Crystal, Space group, System, Method, Result
Pd5GeSb, P4/mmm, (101)-oriented surface, r2SCAN+rVV10, vacuum work function 4.6 eV
scandium orthoniobate, P21212, -, "r2SCAN, of the electrons alone, at long wavelengths", birefringence magnitude 0.114; index of refraction (n) 2.323
Ba3Sc2IrO9, P-3m1, -, DFT-r2SCAN, elastic shear modulus 85 GPa; Young's modulus 212 GPa
Cs3Lu2Ge3TaTeO16, Cm, -, r2SCANh, calculated band-gap energy 4.9 eV
CoNi3, P63/mmc, -, OFR2, density ρ 9.34 g/cc; DOS(E_F) 1.51 per eV per atom
LaScTe6, Pmmn, -, r2SCAN+rVV10, V/N 30 A^3/atom
BaSr3Zn4Sn19, R3m, -, r2SCAN+rVV10, density ρ 5.87 g/cc; decomposition energy ΔE_d (compound minus competing phases) 57 meV atom⁻¹; cohesive energy (E_coh) 3.24 eV atom⁻¹
AuAlTe2, Ibam, -, DFT-HSE06, calculated direct band gap 1.41 eV
Pb4MgSeS4, P3m1, -, r2SCAN+rVV10, net magnetization 0.0 Bohr magnetons per atom
Rb2Pb2O3, I213, temperature: 300, "Boltzmann equation in PET-MAD, on a structure that the potential relaxed and DFT didn't", "relative coherence contribution to the lattice thermal conductivity at 300 K (BTE, machine-learned potential) 23.75 %; 4ph share of the total scattering rate of heat-carrying phonons at 300 K (phonon BTE with an ML potential) 14.6 %; MFP below which phonons contribute 50% of κ_lat at 300 K (ML potential, BTE) 22.5 nm; BTE-calculated a-axis lattice thermal conductivity κ_L at T = 300 K using a machine learning potential (MLP) 0.83 W/(m·K); lattice thermal conductivity along the b axis at 300 K from the Boltzmann transport equation with a machine-learning potential 0.83 W/(m·K); MLIP-based BTE lattice thermal conductivity along c at 300 K 0.83 W/(m·K)"
Na2IrTaO6, P21/c, (102)-oriented surface, DFT-r2SCAN, surface energy per unit area 1.4 J m⁻²
MnZn3, P63/mmc, "double counting: fixed, bands: r2scan, kelvin: 600", "r2SCAN+DMFT at 600 K with a fixed double counting, paramagnetic, with an assumed rate for phonons", DMFT resistivity at 600 K 203 micro-ohm cm; Seebeck coefficient S at T = 600 K from dynamical mean-field theory 3 μV/K
Cs2Pd3PtSe6, R-3m, -, "r2SCAN+rVV10, without spin-orbit coupling, averaged at 300 K, over all directions", mean hole effective mass m_h* 2.43 m0
RaNbO3, P63/mmc, -, DFT-r2SCAN, polarization-dependent reflectance difference (633 nm) 9 points
HfTaC, P3m1, (01-12)-oriented surface, DFT-r2SCAN, surface energy per unit area 2.4 J m⁻²
Ti7NbN8, Fm-3m, -, DFT-r2SCAN, density ρ 5.81 g/cc; decomposition energy ΔE_d (compound minus competing phases) 27 meV atom⁻¹; cohesive energy (E_coh) 6.68 eV atom⁻¹; DOS(E_F) 0.40 per eV per atom
SnMoO4, Cmmm, -, DFT-HSE06, calculated band-gap energy 1.1 eV
CdAu2SnS4, P-1, -, HSEsol, V/N 23 A^3/atom
CuNiV2O7, P21/c, -, DFT-r2SCAN, elastic shear modulus 50 GPa; Young's modulus 129 GPa
Ca2Cu3Zn14, R-3m, spin-orbit: if heavy, "phonons alone in r2SCAN, at 300 K", "intrinsic (phonon-limited) resistivity ρ at 300 K 16.26 micro-ohm cm; r2SCAN electron mean free path at 300 K, including any spin-orbit correction 10.1 nm"
HfTiGeO6, P21/c, -, DFT-r2SCAN, E_form -3.0 eV atom⁻¹
V6GaAs, P4/mmm, -, r2SCAN+rVV10, net magnetization 0.0 Bohr magnetons per atom
Mg3CdSe4, P-43m, -, r2SCAN+rVV10, E_form -1.3 eV atom⁻¹
LiZr2Rh2CuPbSn, R3m, -, DFT-HSE06, calculated band-gap energy 0.7 eV
CaTi2O5, Pmmn, -, DFT-r2SCAN, net magnetization 0.0 Bohr magnetons per atom
Cu2SnSiS4, P3121, "gap: HSE06, wavelength: 589, thickness: 500", "an independent-particle absorption spectrum (r2SCAN, shifted to HSE06's gap)", calculated absorption onset relative to the band gap 0.44 eV; real part of the complex refractive index at 589 nm 2.95; refractive-index anisotropy at 589 nm 0.095
Na2SO3, P-3, (0001) surface, r2SCAN+rVV10, ionization potential 4.5 eV
tristrontium tungstate, C2/c, -, r2SCAN+U, V/N 14 A^3/atom
YbCuO2, R-3m, -, r2SCAN+U, decomposition energy ΔE_d (compound minus competing phases) 8 meV atom⁻¹
Ag2InGaTe2Se2, Pc, -, DFT-r2SCAN, elastic shear modulus 16 GPa; Young's modulus 42 GPa
caesium auride, Fm-3m, -, "r2SCAN with independent particles and HSE06's gap, at 589 nm", optical birefringence at λ = 589 nm (provided ħω is below the direct bandgap) 0.000; refractive index n at 589 nm (below the direct band gap) 2.31
mercury(I) tungstate, C2/c, -, DFT-HSE06, calculated band-gap energy 3.3 eV